With r2SCAN+rVV10//rev-vdW-DF2, we obtain for SiHCl3 adsorbed on Co/Si-terminated CoSi(100) precovered with 3.4 CH2CHCH2 per nm² (1.17 nm² cell) (remark: the same calculation in rev-vdW-DF2 missed its lab check on clean surfaces; the layer rearranges into a higher form than its reference, and a lower one may exist; a pose with a barely broken bond is lower; an adsorbed state may be short-lived; it may split as it lands; the slab's lower magnetic state isn't used) a change in adsorption energy from the clean surface (positive if weaker) of 0.13 eV.

With RPBE on rescaled rev-vdW-DF2 geometries, we obtain for substitutional Zr on one Si site 2.7 Å below the Si-terminated IrSi(011) surface (lattice parameters b < a < c) (remark: the same calculation in rev-vdW-DF2 missed its lab check on pure metals; a whole plane shifted sideways, so it may depend on the slab's size) a substitution energy (Zr taken from solid Zr, Si returned to solid Si) of 0.02 eV.

Calculations on gaseous AsBr2 (name: arsenic dibromide) with binary-encounter-Bethe (BEB) theory on G0W0 levels//ωB97X-D3(BJ) (remark: not checked against measurements) yield an electron-impact ionization rate coefficient (Maxwellian electrons, kT = 2 eV) of 5.4e-16 m³/s, an electron-impact ionization rate coefficient (Maxwellian electrons, kT = 3 eV) of 4.1e-15 m³/s, an electron-impact ionization rate coefficient (Maxwellian electrons, kT = 5 eV) of 2.4e-14 m³/s and an electron-impact ionization rate coefficient (Maxwellian electrons, kT = 10 eV) of 1.1e-13 m³/s.

With HSE06 on r2SCAN+rVV10 geometries, we obtain for Be-Si co-doped wurtzite AlN with 8.33% Be and 8.33% Si on the cation sites (no applied stress, one quasirandom Al₄₀Be₄Si₄N₄₈ supercell, single-domain homogeneous reversal by way of the h-BN-type structure) a calculated band gap (at the transition state) of 4.5 eV.

Calculations on an O atom (bonded to 3 In; 3.45 Å from the defect) at interstitial H (charge -1; as H on metal; nearest metals Zn at 1.6 Å, In at 1.9 Å, Ga at 2.8 Å, In at 2.9 Å and Ga at 3.0 Å) in amorphous mixed oxide of indium, gallium and zinc in the atomic proportions 4:1:1 with LAK on r2SCAN geometries (remark: such values missed their lab check; a learned potential made the glass; usually not the lowest form at this charge; includes a lasting rearrangement of the glass) yield a quadrupole coupling C_Q of ¹⁷O of 5.36 MHz.

Calculations on Zn_6 on O-terminated TiN(111), O filling every site of the next N layer (most stable structure located, not reacted with the substrate) with r2SCAN+rVV10 (remark: this method missed its lab check; a larger cell may hold a lower, longer shape; an idealized termination) yield a binding energy per atom against isolated adatoms (positive if bound) of 0.85 eV, an energy to detach one atom as an isolated adatom of 1.09 eV, an energy per atom relative to the bulk metal of 0.68 eV, a binding energy per atom against free atoms (positive if bound) of 1.01 eV, an energy to split into adsorbed clusters of 4 and 2 atoms of 0.61 eV and an energy to split into adsorbed clusters of 3 and 3 atoms of 0.35 eV.

With r²SCAN, we obtain for a Zn atom (bonded to 3 O; to 4 O without the defect; 3.69 Å from the defect) at an O vacancy holding one H (charge -1; as H on metal; the missing O was bonded to 4 Zn; nearest metals Zn at 1.7 Å, Zn at 1.8 Å, Zn at 2.3 Å, Zn at 3.2 Å and Zn at 3.4 Å) in amorphous In-Zn oxide (In:Zn = 1:2) (remark: not checked against measurements; a learned potential made the glass; it may ionize in a larger cell; metals trap two of the electrons, and in HSE06 such forms are almost never as stable as charge +1; includes a lasting rearrangement of the glass; without the cell's charged background, about 0.2 eV higher per unit of positive charge; with the core hole its sign may differ) an initial-state Zn 1s binding-energy shift (relative to its element's mean in the defect-free film) of 0.54 eV and an initial-state Zn 1s binding-energy shift (relative to the same atom without the defect) of 0.31 eV.

Calculations on a free-standing (10-10) nanofilm (thickness 1.9 nm) of Al₃Pd₂ (space group P-3m1) (16 atomic planes thick, aluminum outermost on each side) with PBEsol + non-self-consistent spin-orbit coupling on rescaled r2SCAN geometries yield a density of states at the Fermi level of 0.235 states/(eV atom).

With HSE06, we obtain for a Cl_O-Hf_Al pair in alpha-alumina (space group R-3c) (charge +1, spin 1/2, about C1 symmetry, nucleus: Al with 5 O at 1.77 to 2.04 Å and 1 Cl at 2.13 Å, 4.06 Å from the atom with the most spin) a quadrupole coupling eQVzz/h of ²⁷Al of -6.07 MHz, a field-gradient asymmetry η of 0.86, a net spin on the atom (in its Voronoi cell) of 0.014 electrons, a net s spin on the atom (in its PAW sphere) of 0.005 electrons, a net p spin on the atom (in its PAW sphere) of 0.005 electrons and a net d spin on the atom (in its PAW sphere) of 0.002 electrons.

With r²SCAN, we obtain for a W_Al center in Al₃Ni₂ (space group P-3m1) (most stable of the symmetry-inequivalent sites) (remark: not checked against measurements) a solution energy (against bulk W and bulk Al) of 2.58 eV.

Calculations on a free-standing (101) film of 5 cation layers cut from tetragonal (P42/nmc) ZrO2 (indexed on a 3.6 × 3.6 × 5.2 Å cell, with 4 × (O replaced by NH) on each face per 45 Å² cell) with r2SCAN+rVV10 (remark: not checked against measurements; sensitive to the arrangement of H) yield a mean bond length in cation layer 1 (counted from the face with the higher vacuum level) of 2.146 Å, a mean bond length in cation layer 2 (counted from the face with the higher vacuum level) of 2.154 Å, a mean bond length in cation layer 3 (counted from the face with the higher vacuum level) of 2.141 Å, a mean bond length in cation layer 4 (counted from the face with the higher vacuum level) of 2.154 Å and a mean bond length in cation layer 5 (counted from the face with the higher vacuum level) of 2.145 Å.

Calculations on the gas-phase dissociative ionization e⁻ + VH(OEt)3 → V(OEt)3 + H⁺ + 2 e⁻ with B2GP-PLYP-D3(BJ)//ωB97X-D3(BJ) (remark: not checked against measurements) yield a thermochemical threshold energy at 0 K of 15.87 eV.

Calculations on an In atom (bonded to 5 O and 1 H; to 5 O without the defect; 1.96 Å from the defect) at an O vacancy holding one H (charge +1; as H on metal; the missing O was bonded to 3 In and 1 Ga; nearest metals Ga at 2.0 Å, In at 2.1 Å, In at 2.2 Å, In at 2.4 Å and In at 3.6 Å) in amorphous In-Ga-O with In:Ga = 3:1 with r²SCAN (remark: not checked against measurements; a learned potential made the glass; without the cell's charged background, about 0.2 eV higher per unit of positive charge; with the core hole its sign may differ) yield an initial-state In 1s binding-energy shift (relative to its element's mean in the defect-free film) of 0.43 eV and an initial-state In 1s binding-energy shift (relative to the same atom without the defect) of 0.21 eV.

Calculations on a near-interface oxygen interstitial in SiO₂/4H-SiC(1-100) (1.8 Å into 4H-SiC from interface 2, bonded to 1 C + 1 Si at charge +2 and to 3 Si at charge -2) with HSE06 (remark: one site in one model) yield a net spin moment (charge state +2) of 0.00 μB, a length of the O atom's shortest bond, to C (charge state +2) of 1.407 Å and an intrinsic atomic orbital (IAO) charge of the O atom (charge state +2) of -0.60 e.

Calculations on the gas-phase silylation Ti(N(CH3)2)2Cl2 + Si2H6 → Ti(N(CH3)2)2(SiH3)Cl + SiH3Cl with PW6B95-D3(BJ)//ωB97X-D3(BJ) (remark: not checked against measurements) yield a reaction enthalpy at 298 K of 89.5 kJ/mol.

With PBEsol ΔSCF on HSE06 geometries, we obtain for an O atom (bonded to 3 Al at 1.79 to 1.85 Å; 2.5 Å from the defect's centre; 5.3 Å into the amorphous Al2O3 from the other interface) at an O vacancy (charge 0; 5.2 Å into the amorphous Al2O3 from the interface) in a stack of amorphous In₃GaZn₂O₈ with an amorphous Al₂O₃ overlayer (remark: atoms' shifts narrowly missed their lab check; one small model of the interface) a core-level O 1s binding-energy shift (relative to the mean line inside the amorphous Al2O3 without the defect) of 0.05 eV, an initial-state part of the O 1s shift (relative to the mean line inside the amorphous Al2O3 without the defect) of 0.40 eV and a final-state (screening) part of the O 1s shift (relative to the mean line inside the amorphous Al2O3 without the defect) of -0.35 eV.

Calculations on one sulfur atom incorporated on the ruthenium sublattice of RuAl at 4.2 Å below the Al/Ru-terminated (110) face with BEEF-vdW on rescaled rev-vdW-DF2 geometries (remark: the same calculation in rev-vdW-DF2 missed its lab check on pure metals) yield a substitution energy (S taken from gaseous H2S minus H2, Ru returned to solid Ru) of 1.61 eV.

With ωB97X-D3(BJ), we obtain for the product-complex minimum on the gas-phase potential energy surface for the protolysis Rh(OH)₂F₄ + H₂O → Rh(OH)₃F₃ + HF (S = 3/2) an entropy at 298 K and 1 bar relative to the separated reactants of -143.4 J/(mol K), a O-O distance (additional bond between the two reactants) of 2.22 Å, a O-O Mayer bond order (additional bond between the two reactants) of 0.24, a total Hirshfeld charge on the first reactant's atoms of -0.11 e and a net spin population on the first reactant's atoms of 2.58.

With transition-state theory with Eckart tunneling on ωB97M-V//ωB97X-D3(BJ), we obtain for the gas-phase addition WO2Cl2 + SiH3N(CH3)2 → WO(N(CH3)2)(SiH3O)Cl2 (remark: not checked against measurements; overstated, as the saddle lies below the reactants; may be far slower at low pressure) a log10 of the reaction probability per collision (100 °C, high-pressure limit) of -5.5, a log10 of the reaction probability per collision (200 °C, high-pressure limit) of -5.8, a log10 of the reaction probability per collision (300 °C, high-pressure limit) of -6.1 and a log10 of the reaction probability per collision (400 °C, high-pressure limit) of -6.2.

With r²SCAN, we obtain for a-In-Ga-Zn-O (In:Ga:Zn = 1:4:1) containing an H_i defect (model 5 (174 atoms/cell), Fermi level at EC, reservoir ½H₂) (remark: a learned potential made the glass; the activation energy is too high, to judge by measurements) a lowest formation energy plus long-range migration barrier (charge +1) of 0.38 eV.

With LC-ωPBE-D3(BJ)/SMD//B3LYP-D4, we obtain for the aqueous cleavage of the Si-O bond of Si(OH)2F-OSi(OH)3 (a cluster model of SiO2) by HF (4 further explicit waters, etchant at 1 mol/L, associative path) (remark: this method missed its lab check; the change with temperature is unreliable) a log10 of the Eyring rate per bond in s⁻¹ (80 °C, 1 mol/L of etchant) of 4.0.

Calculations on the reaction AlCpCl* → AlCl* + (Cp)* on Al-terminated NiAl(100) with harmonic transition-state theory on rev-vdW-DF2 (remark: this method missed its lab check on barriers; an adsorbate's ring lies on the surface, and has nearly left its metal) yield a log10 of the forward rate constant in s⁻¹ (200 °C) of 2.8, a log10 of the forward rate constant in s⁻¹ (300 °C) of 4.8 and a log10 of the forward rate constant in s⁻¹ (400 °C) of 6.2.

With r2SCAN on r2SCAN+rVV10 geometries, we obtain for a surface Al atom (bonded to 3 N and F; 1.8 Å below the adsorbate-free surface's top heavy atom; one of 2 alike) beside intact adsorbed HBr on AlN(0001) slab with three F adatoms per four first-layer Al atoms (surface coverage 1.00 nm⁻²) (remark: the slab has an unscreened polarization field; at best metastable, as a reacted form is lower; a bond of the surface opens) a Bader charge of Al (ground state) of 2.42 e, a Bader charge of Al (with the core hole, counting its charge) of 2.68 e and a range of the initial-state Al 2p3/2 shifts over the like atoms (highest less lowest) of 0.13 eV.

Calculations on the bond-breaking step IrH(PF₃)₄* → Ir(PF₃)₄* + hydrogen adatom on iridium (111) with a preadsorbed PF₃ density of 1.9 nm⁻² (A = 1.61 nm²) with harmonic transition-state theory on RPBE//rev-vdW-DF2 (remark: any barrier to entering the layer is left out; no saddle, as the path falls straight to the products; may be too fast, as any rise to the separated fragments isn't counted; further bonds break past the saddle) yield a log10 of the reaction probability per collision from the gas (300 °C, if the layer doesn't block it) of -22.3.